Simulation summary

| crystal | system | method | remark | log10 of the reaction rate per free site in s⁻¹ from the gas at 1 Torr and 100 °C | log10 of the reaction rate per free site in s⁻¹ from the gas at 1 Torr and 200 °C | log10 of the reaction rate per free site in s⁻¹ from the gas at 1 Torr and 300 °C | log10 of the reaction rate per free site in s⁻¹ from the gas at 1 Torr and 400 °C | base-10 logarithm of the rate constant (s⁻¹) at 100 °C, with the adsorbed state as the initial state | base-10 logarithm of the rate constant (s⁻¹) at 200 °C, with the adsorbed state as the initial state |
|---|---|---|---|---|---|---|---|---|---|
| α-cristobalite SiO2(101) with 4.9 single silanols per nm² | reaction O-WCl4* + SiH4 → O-WHCl3* + SiH3Cl (ligand swap with a co-reactant; following O-H* + WCl5 → O-WCl4* + HCl; the grafted W is bonded to one O and one OH of the surface), 1.63 nm² cell | transition-state theory on HSE06-D3(BJ)//r²SCAN+rVV10 | not checked against measurements | -2.5 | -1.3 | -0.4 | 0.2 | 2.2 | 4.3 |